Calculated properties

When GaSc2AlB2N6 [Cm] is calculated with DFT-PBEsol (remark: doubtful: it includes the strain energy of another functional's geometry), the enthalpy of mixing ΔH_mix from the Cm end members GaAl3B2N6 and GaSc3B2N6 is 17.67 meV per atom. When GaScAl2B2N6 [Cm] is calculated with PET-OMAD-S (machine-learned potential) (remark: doubtful: the cell and its end members may not have kept one structure), the enthalpy of mixing ΔH_mix from the Cm end members GaAl3B2N6 and GaSc3B2N6 is -25.17 meV per atom.